DFT results

Compound; Symmetry; System; Method; Remark; Result
Cs7AgPb8; Pa-3; temperature: 300; Boltzmann equation in r2SCAN+rVV10; -; mean fractional phonon linewidth at T = 300 K from r²SCAN Boltzmann transport calculations 12.60 %
DyYbMg4Cd2; P-4m2; -; r2SCAN, at 300 K with vibrations; -; r2SCAN volume at 300 K including vibrational effects 23.80 Å3/atom
CsBa2I5; No. 14; -; r2SCAN+rVV10; -; theoretical band-gap energy 4.0 eV
La2GaSbO7; Imma; -; r2SCAN; -; "mass density 6.59 g/cm³; energy relative to the most stable decomposition products 22 meV atom⁻¹; E_coh 5.75 eV/atom"
wolframite-type scandium niobate; No. 13; -; Meep, on r2SCAN with the gap of HSE06; -; metalens zone efficiency at 365 nm 77 %
Sr16NiGa4Si27; No. 187; wavelength: 633, thickness: 10; r2SCAN+rVV10, for the best-conducting or the mean polarisation; above a zero of ε1 at 1.96 eV that is too damped to count; lowest plasmon energy (best-conducting or mean polarization) 13.39 eV
FeAsO4 (ferric arsenate); No. 60; temperature: 300; Boltzmann equation in r2SCAN+U; without scattering by spins; "isotropically averaged lattice contribution to the thermal conductivity at 300 K (DFT+U, r2SCAN functional) 12.0 W/(m K); minimum over directions of the lattice thermal conductivity κ_l at 300 K from Boltzmann transport using r2SCAN with a Hubbard U correction 11.01 W/(m K); ratio of κ_ph along the most conductive direction to that along the least conductive (300 K, Boltzmann equation, r²SCAN+U) 1.24"
LuScPd4SnGe; P4/mmm; -; r2SCAN; -; atomic volume 17 Å3/atom
Tl2PtAs4Se8 (001); No. 2; -; r2SCAN+rVV10; -; γ_surf 0.2 J m-2
Nb6InSi; No. 210; -; r2SCAN; -; compression modulus 166 GPa
Li2CuVS4; P-42m; (100) surface; r2SCAN; -; ionization potential 4.3 eV
ZrN (zirconium nitride); No. 194; wavelength: 800, thickness: 10; PBEsol, for the best-conducting or the mean polarisation; -; interband onset energy (interband ε₂ = 1, best-conducting or average polarisation) 1.82 eV